Simulation summary

compound, symmetry, case, functional, remark, result
CeSbSn₂Ti₂, P4mm, -, MACE-MPA-0 (machine-learned potential), -, formation energy -0.27 eV/atom
CNTiZr, P4/mmm, -, revTPSS, -, theoretical band gap 0.00 eV
O₂TiW, P6̄, -, PET-OMat-S (machine-learned potential), without LO-TO splitting, highest zone-center phonon 549 cm-1
InOF, Fddd, "+1.5% biaxial strain in the (010) plane, other dimensions held", PET-OMat-S (machine-learned potential), -, "energy relative to the unstrained cell 5.079 meV/atom; mean in-plane stress, positive in tension 3.979 GPa"